Simulation summary

At the DFT-r2SCAN level, Sc6PtP2Se3 in C2/m shows a wavelength at the reflectance minimum of 550 nm and a R at the reflectance dip of 26 %.

At the DFT-r2SCAN level, C1 Ge1 Mn1 Sc2 in P4/mmm shows a wavelength at the reflectance minimum of 580 nm and a R at the reflectance dip of 43 %.

At the DFT-r2SCAN level, Mg3Pt12Ge in P4/mmm shows a wavelength at the reflectance minimum of 700 nm and a R at the reflectance dip of 60 %.

According to DFT-r2SCAN, In1 Pt1 Ru1 Zr1 in I-4m2 has a wavelength at the reflectance minimum of 500 nm and a R at the reflectance dip of 50 %.

At the DFT-r2SCAN level, Ti5Zn2C3 in R-3m shows a wavelength at the reflectance minimum of 550 nm and a R at the reflectance dip of 38 %.

At the r2SCAN+rVV10 level, Bi2 Sr3 Tl1 in Immm shows a wavelength at the reflectance minimum of 570 nm and a R at the reflectance dip of 47 %.

At the DFT-r2SCAN level, Ga2 Y1 in I41/amd shows a wavelength at the reflectance minimum of 580 nm and a R at the reflectance dip of 40 %.

According to DFT-r2SCAN, CsCu4Se3 in P4/mmm has a wavelength at the reflectance minimum of 660 nm and a R at the reflectance dip of 17 %.

At the DFT-r2SCAN level, ordered LaNi2Sb1.5As0.5 in P-4m2 shows a wavelength at the reflectance minimum of 400 nm and a R at the reflectance dip of 39 %.

At the DFT-r2SCAN level, HfTiZn in I4mm shows a wavelength at the reflectance minimum of 700 nm and a R at the reflectance dip of 51 %.

According to DFT-r2SCAN, Sc3Rh4In in R-3m has a wavelength at the reflectance minimum of 420 nm and a R at the reflectance dip of 34 %.

According to DFT-r2SCAN, Ag2 Y1 in I4/mmm has a wavelength at the reflectance minimum of 700 nm and a R at the reflectance dip of 46 %.

At the DFT-r2SCAN level, Ag1 Bi1 O4 Zn1 in Imma shows a wavelength at the reflectance minimum of 450 nm and a R at the reflectance dip of 11 %.

At the DFT-r2SCAN level, Cr1 Rh1 Ti1 Zn1 in F-43m shows a wavelength at the reflectance minimum of 450 nm and a R at the reflectance dip of 48 %.

At the DFT-r2SCAN level, Ca1 S6 Sc5 in C2/m shows a wavelength at the reflectance minimum of 440 nm and a R at the reflectance dip of 3 %.

At the DFT-r2SCAN level, TiVMo2 in P4/mmm shows a wavelength at the reflectance minimum of 410 nm and a R at the reflectance dip of 55 %.

According to DFT-r2SCAN, Y3Pt2AgIn3 in P-62m has a wavelength at the reflectance minimum of 440 nm and a R at the reflectance dip of 46 %.

According to DFT-r2SCAN, Pt2CuSn4 in R-3m has a wavelength at the reflectance minimum of 560 nm and a R at the reflectance dip of 55 %.

At the DFT-r2SCAN level, PdAuAl4 in P4/mmm shows a wavelength at the reflectance minimum of 460 nm and a R at the reflectance dip of 16 %.

At the DFT-r2SCAN level, Fe1 Rh4 Ti1 Zn2 in P4/mmm shows a wavelength at the reflectance minimum of 620 nm and a R at the reflectance dip of 55 %.

According to r2SCAN+rVV10, La6 S2 Sb1 Te3 in C2/m has a wavelength at the reflectance minimum of 660 nm and a R at the reflectance dip of 13 %.

At the DFT-r2SCAN level, Mg2 Sc2 Ti1 in I4/mmm shows a wavelength at the reflectance minimum of 440 nm and a R at the reflectance dip of 53 %.

According to DFT-r2SCAN, Heusler Fe2VSn has a wavelength at the reflectance minimum of 700 nm and a R at the reflectance dip of 52 %.

At the DFT-r2SCAN level, Al3 Ba2 Ga2 Sr1 in P63/mmc shows a wavelength at the reflectance minimum of 570 nm and a R at the reflectance dip of 50 %.

According to DFT-r2SCAN, ZrPdZnAl in F-43m has a wavelength at the reflectance minimum of 510 nm and a R at the reflectance dip of 41 %.

At the DFT-r2SCAN level, Cu2Ge in P4/nmm shows a wavelength at the reflectance minimum of 480 nm and a R at the reflectance dip of 46 %.

According to DFT-r2SCAN, In1 La2 Zn1 in P4/mmm has a wavelength at the reflectance minimum of 650 nm and a R at the reflectance dip of 56 %.

According to DFT-r2SCAN, Pd1 V1 Zr2 in P4/mmm has a wavelength at the reflectance minimum of 440 nm and a R at the reflectance dip of 47 %.

At the DFT-r2SCAN level, N6 Nb1 Sc3 Zr2 in C2/m shows a wavelength at the reflectance minimum of 400 nm and a R at the reflectance dip of 11 %.

According to DFT-r2SCAN, Sr2Cu4GeSb3 in P-4m2 has a wavelength at the reflectance minimum of 580 nm and a R at the reflectance dip of 34 %.

At the DFT-r2SCAN level, Cu2 Ge2 Mg1 Y1 in P-3m1 shows a wavelength at the reflectance minimum of 520 nm and a R at the reflectance dip of 42 %.

According to DFT-r2SCAN, Al3 Ni1 Sn2 Y3 in P-62m has a wavelength at the reflectance minimum of 490 nm and a R at the reflectance dip of 47 %.